First-principles data

Compound & Symmetry & Functional & Remark & Alloy formation enthalpy from the Cmmm parent compounds Y$_4$BSe$_3$ and Y$_4$BS$_3$ [meV atom⁻¹] \\
\hline
Y$_4$BSeS$_2$ & Cmmm & LDA & doubtful: it includes the strain energy of another functional's geometry & -20.52 \\